First-principles data

At the r²SCAN, from the Fermi surface level, VRhGe (Pnma, no. 62) shows a ⟨ω$_{p}$⟩ of 2.07 eV.